Computed values

monoclinic Ag3C3N3TeS2 in #8 | r2SCAN | formation energy 0.3 eV/atom
SrTiSb in I4/mmm, on the lattice of SrScSb | HSE06 | D(E) averaged from about 0.2 eV below to about 0.2 eV above E_F 0.363 states/eV per atom | spin polarization ratio near the Fermi energy 97.22 % | largest local spin magnetic moment μ_spin 1.651 Bohr magnetons